Within MACE-MPA-0 (machine-learned potential), Pb4Se2SnTe3 (R3m, no. 160) (-3% biaxial strain in the (0001) plane) is found to have an atomic volume of 32 A^3/atom. Within DFT-r2SCAN, Al2BiSbSc2 (I4mm, no. 107) is found to have an atomic volume of 22 A^3/atom.